Calculations on the S_Ni substitutional defect at the (111) twin boundary in MnP-type NiSi (area per solute atom of 1.14 nm²) with GGA-PBEsol (remark: not checked against measurements; the cut leaves faces that lie above the crystal's plain ones) yield a free-surface minus interface segregation energy per solute atom (Rice-Wang, negative = embrittling), with the solute at its as-cleaved surface site of -2.47 eV.
Calculations on C at the Σ13 (31-40)[0001] symmetric tilt grain boundary in hcp Ru (one solute atom per 0.83 nm²) with GGA-PBEsol (remark: only its sign in r2SCAN was checked against measurements) yield a free-surface minus interface segregation energy per solute atom (Rice-Wang, negative = embrittling), with the solute at its as-cleaved surface site of 0.12 eV.
Calculations on interstitial H at the Σ5 (210)[001] symmetric tilt grain boundary in fluorite NiSi2 (area per solute atom of 1.30 nm²) with GGA-PBEsol (remark: not checked against measurements; the cut leaves faces that lie above the crystal's plain ones) yield an effect of solute on work of separation, per solute atom, Rice-Wang (positive = cohesion-enhancing, negative = embrittling), ground-state solute site on either fracture surface of -0.70 eV.
With GGA-PBEsol, we obtain for Al at the Cu(111)/Ta2N(0001) coincidence interface (trigonal Ta2N, Ta-terminated) (areal solute density 1/0.72 nm⁻², commensurate 13:9 surface cells, θ = 13.9°, ε(Ta2N) = -1.2%, -1.2%) (remark: the same calculation in r2SCAN missed its lab check; an idealized interface, with no sites tried inside the Ta2N; the conductor would break within itself first) a solute-induced change in the work of separation per solute atom in the Rice-Wang model, solute on the Ta2N side after fracture (negative = embrittling) of 0.59 eV.
Calculations on C at the Σ3 symmetric tilt boundary with (111) boundary plane and [1-10] tilt axis in fcc Cu (area per solute atom of 0.66 nm²) with RPBE (remark: only its sign in r2SCAN was checked against measurements) yield an effect of solute on work of separation, per solute atom, Rice-Wang (positive = cohesion-enhancing, negative = embrittling), ground-state solute site on either fracture surface of -0.19 eV.
With GGA-PBEsol, we obtain for interstitial B at the metastable form of the Σ5 (310)[001] symmetric tilt grain boundary in θ-CuAl2 (area per solute atom of 0.91 nm²) (remark: not checked against measurements) a free-surface minus interface segregation energy per solute atom (Rice-Wang, negative = embrittling), with the solute at its as-cleaved surface site of 0.27 eV.
With GGA-PBEsol, we obtain for N_i at the CoSi2(111)/3C-SiC(111) CSL interface (both surfaces Si-terminated) (areal solute density 1/1.10 nm⁻², commensurate 9:13 surface cells, θ = 13.9°, ε(SiC) = 1.5%, 1.5%) (remark: the same calculation in r2SCAN missed its lab check; an idealized interface, with no sites tried inside the SiC) a solute-induced change in the work of separation per solute atom in the Rice-Wang model, solute on the CoSi2 side after fracture (negative = embrittling) of 0.85 eV.
Calculations on interstitial O at the coincidence interface of RuAl(110) with N-terminated TiN(111) (areal solute density 1/1.64 nm⁻², commensurate 13:21 surface cells, θ = 11.3°, ε(TiN) = 1.7%, -1.2%) with GGA-PBEsol (remark: the same calculation in r2SCAN missed its lab check; an idealized interface, with no sites tried inside the TiN) yield a solute-induced change in the work of separation per solute atom in the Rice-Wang model, solute on the TiN side after fracture (negative = embrittling) of 1.14 eV.
Calculations on Cl substituting for Al at the coincidence interface of Al3Sc(111) with N-terminated TiN(111) (one solute atom per 0.87 nm², matched at 1:4 surface cells, rotated by 0°, TiN strained by -3.4% and -3.4%) with r²SCAN (remark: this method missed its lab check; an idealized interface, with no sites tried inside the TiN; the fracture surfaces are metastable; the conductor would break within itself first) yield a solute-induced change in the work of separation per solute atom in the Rice-Wang model, solute on the TiN side after fracture (negative = embrittling) of -1.38 eV and a change in Griffith work of interfacial separation due to the solute, per unit area, solute on the TiN free surface after cleavage of -0.25 J/m².
Calculations on F-segregated Mo(110)/TiN(001) coincidence interface (areal solute density 1/0.84 nm⁻², commensurate 12:10 surface cells, θ = 26.2°, ε(TiN) = -1.9%, -4.1%) with GGA-PBEsol (remark: the same calculation in r2SCAN missed its lab check; an idealized interface, with no sites tried inside the TiN; the fracture surfaces are metastable) yield a Rice-Wang change in work of separation per solute atom, solute on the Mo fracture surface (negative if embrittling) of -2.63 eV.
With GGA-PBEsol, we obtain for Si-segregated Mo(110)/Ti(0001) coincidence interface (1 solute per 1.05 nm², 15:14 surface unit cell match, twist angle 0.4°, Ti strain 1.4% and -0.6%) (remark: the same calculation in r2SCAN missed its lab check; an idealized interface, with no sites tried inside the Ti; the partner has distorted) a Rice-Wang change in work of separation per solute atom, solute on the Ti fracture surface (negative if embrittling) of 1.62 eV.
With r²SCAN, we obtain for manganese segregated at the Cu(111)∥C-terminated 3C-SiC(-1-1-1) coincidence interface (areal solute density 1/0.72 nm⁻², commensurate 13:9 surface cells, θ = 13.9°, ε(SiC) = -1.4%, -1.4%) (remark: this method missed its lab check; an idealized interface, with no sites tried inside the SiC) a Rice-Wang change in work of separation per solute atom, solute on the Cu fracture surface (negative if embrittling) of 0.61 eV and a ΔW_sep (solute on the Cu fracture surface) of 0.14 J/m².